With HSE06 on r2SCAN+rVV10 geometries, we obtain for Ruddlesden-Popper Sr3Ti2O7 with 2 K for Sr and 2 Ta for Ti in 2 formula units (lowest arrangement found, stress-free, space group C2) (remark: not checked against measurements) a calculated bandgap energy of 3.7 eV.